DFT results

Within r2SCAN, tetragonal Ti4CoAu in #123 is found to have a C11 of 247 GPa, a C12 of 67.6 GPa, a C13 of 119 GPa, a C33 of 191 GPa, a C44 of 89.8 GPa and a C66 of 59.0 GPa. Within r2SCAN, orthorhombic Au2AgIn in #59 is found to have a DOS(EF) of 0.28 per eV per atom. Within r2SCAN, orthorhombic CaNiCu in #74 is found to have a DOS(EF) of 0.33 per eV per atom. Within r2SCAN, monoclinic La2AgZn2 in #12 is found to have a 5d orbital population per La atom (occupied states) of 2.6, a DOS-weighted average of E − EF over occupied La 5d states of -1.60 eV, a 4f orbital population per La atom (occupied states) of 0.1, a DOS-weighted average of E − EF over occupied La 4f states of -1.25 eV, a 4d orbital population per Ag atom (occupied states) of 9.7 and a DOS-weighted average of E − EF over occupied Ag 4d states of -5.27 eV. Within r2SCAN, monoclinic Ti8CuC4 in #12 is found to have a calculated bandgap of 0.00 eV. Within r2SCAN+U, tetragonal Ba2YCu2InO7 in #123 is found to have an electric field gradient Vzz at Ba of -6.74 ×10²¹ V/m², a ηQ(Ba) of 0.00, an absolute value of the nuclear quadrupole coupling constant of barium of 38.4 MHz, a highest NQR transition frequency for Ba of 19.2 MHz, an electric field gradient Vzz at Y of -2.61 ×10²¹ V/m² and a ηQ(Y) of 0.00. tetragonal Cs2ReIBr5 in #107 was studied in r2SCAN+rVV10 shifted to the HSE06 gap, where its calculated offset of the absorption onset above the band gap equals 0.18 eV, its lowest photon energy with direct absorption coefficient α_dir ≥ 10 μm⁻¹ equals 2.96 eV, its direct-transition absorption coefficient α(589 nm) equals 0.00 per μm and its ideal solar cell efficiency for a 0.5 μm thick absorber with direct absorption only equals 5.3 %. Within r2SCAN, hexagonal W4Fe3 in #191 is found to have an average W Bader charge of 0.14 e and an average Fe Bader charge of -0.18 e. triclinic Eu2SiO4(CO3) in #2 was studied in r2SCAN, where its hole effective mass at 23° from [1−11] equals 4.6 m_0, its hole effective mass at 21° from [111] equals 4.8 m_0 and its hole band mass in a direction inclined at 7° to [001] equals 10 m_0. EuTiF6 in Fm-3m was studied in r2SCAN, where its me* equals 2.90 m_0. Pu2NI3 in C2/m was studied in r2SCAN+rVV10, where its electron effective mass me* along the b direction equals 4.5 m_0, its electron eff. mass (5° off the (100) normal) equals 33 m_0 and its effective electron mass at 5° to the c direction equals 49 m_0. Within r2SCAN, LaPtSi in P213 is found to have a DOS(EF) of 0.46 per eV per atom. FrLiMgPo2 in I-4m2 was studied in HSE06, where its calculated bandgap equals 2.10 eV. monoclinic Tl3MoBr7 in #8 was studied in r2SCAN+U+rVV10 shifted to the HSE06 gap, where its index of refraction for b-polarized light (589 nm) equals 1.82, its refractive index at 589 nm at 8° to the c axis equals 1.98 and its 589 nm index of refraction with vibration direction approximately normal to (100) equals 2.19. Within r2SCAN, sarcopside-type magnesium phosphate is found to have an electric field gradient Vzz at P of 2.59 ×10²¹ V/m² and a ηQ(P) of 0.11. HfZr3Sn2N2 in P3m1 was studied in r2SCAN, where its 5p orbital population per Sn atom (occupied states) equals 2.8, its DOS-weighted average of E − EF over occupied Sn 5p states equals -3.53 eV, its 2p orbital population per N atom (occupied states) equals 4.0 and its DOS-weighted average of E − EF over occupied N 2p states equals -5.63 eV. tetragonal K2HgSnTe4 in #121 was studied in HSE06, where its calculated direct gap Eg^dir equals 1.36 eV, its calculated band gap with SOC equals 0.93 eV and its calculated min. direct gap (incl. SOC) equals 1.30 eV. monoclinic Li2CrHf2S6 in #12 was studied in r2SCAN, where its magnetic moment per atom equals 0.00 μ_B/atom. triclinic C12H28Cl2CuN4O10 in #2 was studied in r2SCAN+rVV10, where its absolute value of the nuclear quadrupole coupling constant of chlorine equals 1.02 MHz and its highest NQR transition frequency for Cl equals 0.526 MHz. orthorhombic BaSrCuGeSi2 in #69 was studied in r2SCAN, where its plasma energy equals 1.62 eV, its rms band velocity at the Fermi level equals 4.16 ×10⁵ m/s, its electrical resistivity times electron MFP equals 79.5 ×10⁻¹⁶ Ω m², its lowest free-carrier plasma energy equals 1.22 eV, its largest principal plasma frequency equals 1.79 eV and its product of bulk resistivity and mean free path (ρ0λ) along the optimal axis equals 63.9 ×10⁻¹⁶ Ω m². Within r2SCAN+U, SrMn2(P2O7)2 in P-1 is found to have an electric field gradient Vzz at Sr of 7.77 ×10²¹ V/m², a ηQ(Sr) of 0.95, an absolute value of the nuclear quadrupole coupling constant of strontium of 57.3 MHz and a highest NQR transition frequency for Sr of 8.81 MHz. Within r2SCAN, hexagonal Y3IrGa3Ge2 in #189 is found to have a total DOS at the Fermi energy calculated with SOC of 0.23 per eV per atom. Within r2SCAN, rhombohedral Ta2AuC in #166 is found to have a calculated band gap with SOC of 0.00 eV. monoclinic FePtAs6 in #12 was studied in r2SCAN, where its 3d orbital population per Fe atom (occupied states) equals 7.1, its occupied Fe 3d band centre relative to the VBM equals -2.03 eV, its 5d orbital population per Pt atom (occupied states) equals 8.6, its occupied Pt 5d band centre relative to the VBM equals -5.01 eV, its 4s orbital population per As atom (occupied states) equals 1.7 and its occupied As 4s band centre relative to the VBM equals -11.69 eV.